monoclinic Li<sub>2</sub>CdSiS<sub>2</sub>Te<sub>2</sub> in C2 / SG4 / lowest optical phonon at the zone centre (negative if imaginary): 50.65 cm⁻¹
trigonal W<sub>5</sub>AlN<sub>6</sub> in P3m1 / MACE-MPA-0 (machine-learned potential) / lowest optical phonon at the zone centre (negative if imaginary): 34.94 cm⁻¹
Zr2Nb2Si3 in C2/m / PBEsol / lowest optical phonon at the zone centre (negative if imaginary): 133.1 cm⁻¹
orthorhombic Zr<sub>3</sub>Pd<sub>3</sub>Al<sub>2</sub>Ga in Amm2 / MACE-MPA-0 (machine-learned potential) (remark: doubtful: it relaxed to a cell whose proportions differ from the given one's by over 8%) / lowest optical phonon at the zone centre (negative if imaginary): 92.03 cm⁻¹
cubic MnCo<sub>7</sub> in Im-3m / PBEsol / lowest optical phonon at the zone centre (negative if imaginary): -64.83 cm⁻¹
tetragonal RuNiAl<sub>2</sub> in P4/mmm / GAM / lowest optical phonon at the zone centre (negative if imaginary): 177.0 cm⁻¹
rhombohedral Cd<sub>2</sub>Zn<sub>5</sub>S<sub>5</sub>Se<sub>2</sub> in R3m / PET-OMat-S (machine-learned potential) / lowest optical phonon at the zone centre (negative if imaginary): 27.24 cm⁻¹
Ca3HfTiO7 in I4mm / SevenNet-l3i5 (machine-learned potential) / lowest optical phonon at the zone centre (negative if imaginary): -155.7 cm⁻¹